ZnNi2Ga (No. 123) by hybrid DFT (HSE06) (remark: doubtful: it relaxed to a cell whose proportions differ from the given one's by over 8%; without LO-TO splitting) → top zone-centre optical mode 236 1/cm